Simulation summary

decomposition of the AlF adsorbate to Al and F adatoms on molybdenum (321) by r²SCAN+rVV10//rev-vdW-DF2 (remark: the same calculation in rev-vdW-DF2 missed its lab check) -> reaction barrier measured from the adsorbed reactant 0.40 eV, saddle-point energy with respect to the gaseous reactant -3.19 eV
elementary step Al(N(CH3)2)F* → N(CH3)2* + AlF* on Al3Ta(110) (Al termination) by rev-vdW-DF2 (remark: this method missed its lab check) -> reaction barrier measured from the adsorbed reactant 1.11 eV
the reaction SiH3Cl* → SiH3* + Cl* on Si-terminated tetragonal WSi2(112) by optB88-vdW//rev-vdW-DF2 (remark: the same calculation in rev-vdW-DF2 missed its lab check) -> reaction barrier measured from the adsorbed reactant 0.34 eV, saddle-point energy with respect to the gaseous reactant -0.06 eV
the reaction SiN* → N* + Si* on Al/Ni-terminated NiAl(110) by optB88-vdW//rev-vdW-DF2 (remark: the same calculation in rev-vdW-DF2 missed its lab check) -> reaction barrier measured from the adsorbed reactant 1.00 eV
surface decomposition of C2H4* to CH2CH* + H* on the Si termination of TaSi2(10-12) by RPBE//rev-vdW-DF2 -> reaction barrier measured from the adsorbed reactant 0.77 eV, saddle-point energy with respect to the gaseous reactant 0.40 eV
reaction Mo((CH3)3CNH)((CH3)3CN)(NH2)* → Mo((CH3)3CNH)((CH3)3CN)(NH)* + H* on Mo/N-terminated β-Mo2N(001) by r²SCAN+rVV10//rev-vdW-DF2 (remark: the same calculation in rev-vdW-DF2 missed its lab check; the program warned about an electronic state) -> reaction barrier measured from the adsorbed reactant 1.31 eV
dissociation of adsorbed PF into adsorbed F and P on Si-terminated CoSi2(111) by optB88-vdW//rev-vdW-DF2 (remark: the same calculation in rev-vdW-DF2 missed its lab check) -> reaction barrier measured from the adsorbed reactant 0.33 eV
elementary step SiF2* + * → SiF* + F* on tetragonal MoSi2(112) with Si termination by r²SCAN+rVV10//rev-vdW-DF2 (remark: the same calculation in rev-vdW-DF2 missed its lab check; the surface itself rearranges) -> reaction barrier measured from the adsorbed reactant 0.65 eV, saddle-point energy with respect to the gaseous reactant -1.58 eV
reaction CH2CHC* → CHCHC* + H* on Si-terminated ZrSi2(021) (axes c < a < b) by r²SCAN+rVV10//rev-vdW-DF2 (remark: the same calculation in rev-vdW-DF2 missed its lab check) -> reaction barrier measured from the adsorbed reactant 1.05 eV
the reaction AlH3F* → AlH2F* + H* on Al-terminated Al3Ti(110) by r²SCAN+rVV10//rev-vdW-DF2 (remark: the same calculation in rev-vdW-DF2 missed its lab check) -> reaction barrier measured from the adsorbed reactant 0.02 eV
reaction Rh(CH3CH(CH2)CH3)(PF3)2* → Rh(CH3C(CH2)CH3)(PF3)2* + H* on Al/Rh-terminated RhAl(110) by r²SCAN+rVV10//rev-vdW-DF2 (remark: the same calculation in rev-vdW-DF2 missed its lab check; further bonds break past the saddle) -> reaction barrier measured from the adsorbed reactant 0.57 eV
reaction CHC* → CH* + C* on Al/Sc-terminated Al3Sc(111) precovered with 13.8 Al per nm², cell cross-section 1.16 nm^2 by RPBE//rev-vdW-DF2 (remark: the barrier may be too high, as the path starts above the reactants' lowest state) -> reaction barrier measured from the adsorbed reactant 1.00 eV, Ea,rev (from separately adsorbed products) 1.75 eV, transition-state energy relative to that on the clean surface, both referenced to the gas phase -0.24 eV
surface decomposition of CH3NCCH2* to CH2CNCH2* + H* on the Si termination of NiSi2(111) by rev-vdW-DF2 (remark: this method missed its lab check) -> reaction barrier measured from the adsorbed reactant 1.15 eV, saddle-point energy with respect to the gaseous reactant -0.98 eV
reaction Al(acac)Cl* → AlCl* + acac* on Al-terminated RuAl(100), acac: acetylacetonate by optB88-vdW//rev-vdW-DF2 (remark: the same calculation in rev-vdW-DF2 missed its lab check) -> reaction barrier measured from the adsorbed reactant 1.87 eV
NH3* → NH2* + H* on EtCp-precovered Ru(0001) (1.3 EtCp/nm²), cell cross-section 1.59 nm^2 by optB88-vdW//rev-vdW-DF2 (remark: the same calculation in rev-vdW-DF2 missed its lab check on clean surfaces' barriers) -> reaction barrier measured from the adsorbed reactant 1.26 eV, Ea,rev (from separately adsorbed products) 1.41 eV
elementary step HCOO* + * → CO2* + H* on Co(0001) by rev-vdW-DF2 (remark: this method missed its lab check) -> reaction barrier measured from the adsorbed reactant 0.87 eV
reaction AlH2F(a) → AlHF(a) + H(a) on Al-terminated γ-TiAl(110) by RPBE//rev-vdW-DF2 (remark: a bond is so stretched that an adsorbate may be little more than its pieces) -> reaction barrier measured from the adsorbed reactant 0.16 eV
reaction cyclo[CCCHCHCH]* → CHCHCCCH* on Co/Si-terminated CoSi(100) by optB88-vdW//rev-vdW-DF2 (remark: the same calculation in rev-vdW-DF2 missed its lab check; the saddle has no imaginary mode on a rigid slab) -> reaction barrier measured from the adsorbed reactant 1.31 eV
reaction BN(C(CH3)(NCH(CH3)2))(CH(CH3)2)* → iPr-amd* + B* on Cu(111), iPr-amd: N,N'-diisopropylacetamidinate by r²SCAN+rVV10//rev-vdW-DF2 (remark: the same calculation in rev-vdW-DF2 missed its lab check) -> reaction barrier measured from the adsorbed reactant 2.02 eV
the reaction SiIOC(CH3)(CHC(CH3)(O))* → SiOC(CH3)(CHC(CH3)(O))* + I* on Si-terminated IrSi(011) (axes b < a < c) by RPBE//rev-vdW-DF2 -> reaction barrier measured from the adsorbed reactant 0.76 eV
elementary step *SiCl2I2 → *SiClI2 + *Cl on the Si/Ti-terminated (131) facet of TiSi2 (C54 structure, a < b < c) by optB88-vdW//rev-vdW-DF2 (remark: the same calculation in rev-vdW-DF2 missed its lab check; an adsorbate has partly split; it probably has a faster way to split) -> reaction barrier measured from the adsorbed reactant 0.01 eV
H abstraction from adsorbed SiHOC(CH3)(CHC(CH3)(O)), giving SiOC(CH3)(CHC(CH3)(O))* + H*, on Ni(111) by RPBE//rev-vdW-DF2 -> reaction barrier measured from the adsorbed reactant 0.44 eV
elementary step CH2CHCH(CH2)O* + * → CH2CH(O)CHCH* + H* on Ir(111) by rev-vdW-DF2 (remark: this method missed its lab check) -> reaction barrier measured from the adsorbed reactant 0.57 eV
SiHCH3 dissociation into CH3 and SiH on the Si-terminated (011) surface of PtSi (lattice axes b < a < c) by r²SCAN+rVV10//rev-vdW-DF2 (remark: the same calculation in rev-vdW-DF2 missed its lab check; a stray imaginary mode, so a lower structure may lie near) -> reaction barrier measured from the adsorbed reactant 1.10 eV